Computed values

* Sc2NbNi9 (P4/mmm): r²SCAN ρλ along the worst axis 26.9 ×10⁻¹⁶ Ω m², spin polarisation of the current 3 %
* GaCuLa$_6$ (I4/mmm, #139): r²SCAN ρλ along the worst axis 32.8 ×10⁻¹⁶ Ω m²